Calculated properties

r2SCAN meta-GGA predicts that substitutional Cl at the Ni site of the Σ5 (210)[001] symmetric tilt grain boundary in CsCl-type NiAl (replacing Ni at the most open boundary site, coverage of one solute atom per 0.73 nm²) (remark: not checked against measurements; the solute relaxes over 1 Å off that site) has an impurity segregation energy with respect to a substitutional lattice site in bulk NiAl (negative if bound) of -1.25 eV.